First-principles data

Q: What does ωB97X-D3(BJ) give for the complex formed by MoBr4 and SiH3N(CH3)2 in the gas phase before they exchange ligands to produce Mo(N(CH3)2)Br3 and SiH3Br (on the triplet surface)?
A: The Si–Br distance (bond formed in the reaction) is 3.31 angstrom and the MBO of the Si–Br bond that forms in the reaction is 0.05.

Task: estimate the optB86b-vdW result for monolayer GaSe-type AlTe on a polar monolayer of α-In2Se3-type In2S3 (1×1 on 1×1 cells, the polar layer strained to fit, the polar layer's dipole towards GaSe-type AlTe, which lies on its fourfold side) (remark: not checked against measurements).
Answer: out-of-plane electrostatic potential difference Δφ, vacuum above minus below 1.569 V

Q: What does r2SCAN-D4/SMD//B3LYP-D4 give for the aqueous cleavage of the Si-Si bond of Si(OH)-Si at a corner of a ten-atom cage cut from silicon and capped with H, as on a (111) face (a cluster model of silicon) by F⁻ with NH4⁺ (3 more waters included explicitly, 1 mol dm⁻³ etchant with its components already associated, proceeds associatively) (remark: this method missed its lab check; no saddle was found, so a constrained structure stands in for it)?
A: The Gibbs free energy of TS2 (Si–Si bond cleavage) relative to the separated reactants at 25 °C is 64.9 kJ mol⁻¹.

Task: estimate the r²SCAN result for a Ga atom (bonded to 4 O; 3.39 Å from the defect) at an O vacancy (charge 0; the missing O was bonded to 1 Ga and 3 Zn; nearest metals Zn at 1.6 Å, Ga at 1.7 Å, Zn at 2.3 Å, Zn at 2.5 Å and In at 3.2 Å) in amorphous In-Ga-Zn oxide (In:Ga:Zn = 3:2:1) (remark: not checked against measurements; a learned potential made the glass; with the core hole its sign may differ).
Answer: initial-state contribution to the Ga 1s binding energy shift from the average over Ga atoms in the defect-free film -0.09 eV and initial-state Ga 1s core-level shift (CLS) from the same atom's binding energy in the pristine structure 0.19 eV

Task: estimate the HSE06//r2SCAN+rVV10 result for F-adsorbed Si(111) (θ = 19.5 F/nm², clean starting surface: 2×2 with adatoms and rest atoms) (lateral cell area of 1.53 nm²) (remark: a rebuilt layer, which a real surface needn't reach; r2SCAN+rVV10 missed its lab check on level shifts).
Answer: change in the vacuum level from the unmodified surface, with potentials aligned deep in the slab 1.42 eV

Q: What does optB88-vdW//rev-vdW-DF2 give for the reaction Rh(EtCp)(cod)* → Rh(cyclo[C(CHCH3)CHCHCHCH])(cod)* + H* on Rh(111) precovered with 10.2 H per nm² (1.57 nm² cell, cod: 1,5-cyclooctadiene) (remark: the same calculation in rev-vdW-DF2 missed its lab check on clean surfaces' barriers; any barrier to entering the layer is left out)?
A: The transition-state level on the energy profile, with the gas-phase reactant as zero is -0.93 eV.

Task: estimate the r2SCAN with a full core hole result for an O atom (of a hydroxyl; neighbours In at 2.05 Å (which has 6 O), In at 2.12 Å (6 O); H at 0.978 Å; 0.98 Å from the defect) at interstitial H (charge +1; as a hydroxyl; nearest metals Ga at 2.3 Å, In at 2.5 Å, Zn at 2.5 Å, In at 2.8 Å and In at 3.4 Å) in amorphous form of InGaZnO4 (broadened by 1 eV, energy scale aligned to the experimental peak of ZnO) (remark: such values missed their lab check; a learned potential made the glass; includes a lasting rearrangement of the glass).
Answer: E_onset (O K-edge, σ = 0.25 Mb) 533.33 eV, O K-edge XAS centroid (528–548 eV) 539.49 eV, location of the 1st of 2 maxima in the O K-edge absorption cross-section 535.8 eV and absorption peak position E_peak at the O K edge (peak 2 of 2) 539.8 eV

Q: What does r2SCAN on r2SCAN+rVV10 geometries give for a surface C atom (bonded to 3 C, and to Cl of the adsorbate; 0.1 Å above the adsorbate-free surface's top heavy atom) beside intact adsorbed MoO2Cl2 on bare (100) face of diamond, reconstructed 2×1 with symmetric dimers (θ = 0.99 nm⁻²) (remark: partly dissociated, with a bond stretched by over 18%)?
A: The Q_Bader of C (ground state) is 0.04 e and the final-state partial charge on C from Bader analysis, including the charge of the core hole is -0.78 e.

Task: estimate the HSE06 result for Zn on Ga's site next to a vacancy of N in wurtzite GaN (space group P63mc) (charge +1, spin 1/2, about Cs symmetry, nucleus: Ga with 3 N at 1.89 Å, 3.51 Å from the atom with the most spin) (remark: this charge is never the stable one; the isotropic part lacks core polarization).
Answer: A_iso(⁶⁹Ga) 23.5 MHz and ⁶⁹Ga anisotropic hyperfine parameter b (A∥ = a + 2b) 24.6 MHz

Task: estimate the r2SCAN on r2SCAN+rVV10 geometries result for intact adsorbed Ti(OMe)4 on uncovered (110) face of molybdenum (θ = 0.89 nm⁻²).
Answer: post-adsorption work function φ 3.22 eV

Task: estimate the harmonic transition-state theory on r2SCAN+rVV10//rev-vdW-DF2 result for the surface dissociation step CHCHCHCHCH* + * → CHCHCCHCH* + H* on Co/Si-terminated CoSi2(110) (remark: the same calculation in rev-vdW-DF2 missed its lab check on barriers).
Answer: log10 k_fwd (s⁻¹) at 200 °C 9.7, log10 k_fwd (s⁻¹) at 300 °C 10.3, log10 k_fwd (s⁻¹) at 400 °C 10.7 and log10 of the reverse reaction rate per site in s⁻¹ at unit coverages and 300 °C 1.3

Q: What does r²SCAN give for Co replacing Al in alpha-Al2O3 (space group R-3c, rhombohedral) (net magnetization 3 μB (q = -1), 2 μB (q = -2)) (remark: this method missed its lab check)?
A: The transition level ε(-/2-) measured from the VBM is 5.74 eV and the transition level ε(-/2-) measured down from the CBM is 1.41 eV.

Q: What does HSE06 give for Rh replacing Mo in 3R-MoS2?
A: The full width at half maximum of the emission band at 300 K for electron capture at charge 0 is 0.20 eV.

Q: What does HSE06 on r2SCAN+rVV10 geometries give for single-layer α-In2Se3-structured In2SSe2 with atomic planes S/In/Se/In/Se from the bottom up (reversed form, fourfold metal above, in the cell of the polar form with fourfold metal below) (remark: not checked against measurements)?
A: The calculated band-gap energy is 1.82 eV.

Q: What does DD-r2SCAN give for N replacing O in HfZrO4 (space group Pc, monoclinic) (on the O sublattice with 2 Hf and 1 Zr neighbours, average bond length 2.11 Å, total magnetization 0 μB for q = +1 and 1 μB for q = 0) (remark: a lower electronic state was found; one charge is never the lowest (negative U); such values missed their lab check)?
A: The Franck–Condon relaxation energy in charge state +1 after a vertical transition from charge state 0 is 2.16 eV.

Q: What does ωB97M-V//r2SCAN+rVV10 give for the reaction H* + H* → H2(g) (recombinative desorption) at two bonded surface atoms (Ga-H and As-H) on otherwise clean GaAs(110), strained by −3.0% in its plane (1.27 nm² cell) (remark: not checked against measurements)?
A: The ΔE_rxn (separated products) is 0.19 eV, the energy of reaction to the adsorbed products (desorption not included) is 0.08 eV and the desorption energy of the volatile product is 0.11 eV.

Q: What does LAK on r2SCAN geometries give for an O atom (bonded to 1 In, 1 Ga and 1 Zn; 3.04 Å from the defect) at an O vacancy (charge +2; the missing O was bonded to 2 In and 1 Ga; nearest metals In at 2.3 Å, In at 2.3 Å, Ga at 3.2 Å, Ga at 3.3 Å and Ga at 3.3 Å) in amorphous In-Ga-Zn-O (In:Ga:Zn = 1:1:2) (remark: such values missed their lab check; a learned potential made the glass; includes a lasting rearrangement of the glass)?
A: The oxygen-17 quadrupolar coupling C_Q is 4.79 MHz.

Task: estimate the PBEsol ΔSCF on r2SCAN+rVV10 geometries result for a surface Pt atom (bonded to 9 Pt, and to Cl of the adsorbate; 0.1 Å above the adsorbate-free surface's top heavy atom) beside intact adsorbed SiMe3Cl on bare Pt(111) (coverage 0.94 per nm²) (remark: its lab check passed, but had no case like this; at best metastable, as a reacted form is lower).
Answer: Pt 4f7/2 core-level binding energy (CLBE, Fermi-level reference, aligned to one measured peak) 70.85 eV and Pt 4f7/2 CLS relative to the substrate component -0.21 eV

Q: What does r2SCAN ΔSCF on r2SCAN+rVV10 geometries give for a C atom (in C6H16HfN2; bonded to 3 H and N; one of 2 alike) of the adsorbed product of the step O-H* + O-Hf(NEtMe)3* → (O)2Hf(NEtMe)2* + HNEtMe (earlier: Hf(NEtMe)4 binds at O-H and loses NEtMe as HNEtMe) on hydroxylated monoclinic ZrO2(-111) surface (4.5 bridging OH/nm²) (θ = 0.75 nm⁻²) (remark: its lab check passed, but had no case like this; the product may have lower forms)?
A: The EB(C 1s) (adsorbate-free surface E_vac = 0, calibrated to one experimental line) is 289.99 eV.

Q: What does r2SCAN+rVV10 give for free-standing wz-GaN(0001) (bulk space group P6_3mc, thickness of 7 cation layers) (2×2 cell of 35 Å², terminated by 3 OH⁻ (positive face) and 3 H⁺ (negative face), with 1 Ga replaced by Al in the surface cation layer at the positive face) (remark: not checked against measurements; sensitive to the arrangement of H)?
A: The change in E_vac(positive polar face) − E_vac(negative polar face) due to doping is -0.06 eV.

Task: estimate the harmonic transition-state theory on RPBE//rev-vdW-DF2 result for the reaction Si2H6* → 2 SiH3* on Si-terminated PtSi(011) (axes b < a < c) precovered with 15.8 Si per nm² (1.58 nm² cell) (remark: the surface itself rearranges; the layer rearranges into a lower form than its reference; the search may have missed a lower arrangement of the layer).
Answer: log10 of the reverse reaction rate per site in s⁻¹ at unit coverages and 300 °C -8.7

Task: estimate the PBEsol ΔSCF on r2SCAN+rVV10 geometries result for a surface O atom (bonded to H and 2 Ti; level with the adsorbate-free surface's top heavy atom) beside the adsorbed product of the step MeOH → OMe* + H* (MeOH dissociates at a bond to H) on bare rutile TiO2(110) (coverage 0.87 per nm²) (remark: the product may have lower forms).
Answer: EB(O 1s) (adsorbate-free surface E_vac = 0, calibrated to one experimental line) 537.21 eV and O 1s CLS relative to the substrate component 1.10 eV

Task: estimate the B2GP-PLYP-D3(BJ)//ωB97X-D3(BJ) result for the gas-phase dissociative ionization e⁻ + BH(tBu)2 → BH(tBu)⁺ (rearranged) + tBu + 2 e⁻ (remark: not checked against measurements).
Answer: 0 K thermochemical threshold energy 9.70 eV

Q: What does PBEsol on r2SCAN geometries give for Cu impurity in RuSi (space group Pm-3m, cubic) (chemical-potential range limited by precipitation of the pure elements or by vacancies forming spontaneously, without other compounds as competing phases) (remark: the same calculation in r2SCAN missed its lab check; this route is in doubt)?
A: The equilibrium Ea for Ru-vacancy-assisted diffusion from the ground-state site, Ru-rich is 6.95 eV and the equilibrium activation energy for diffusion by the Ru vacancy mechanism, relative to its most stable site (Si-rich limit) is 4.19 eV.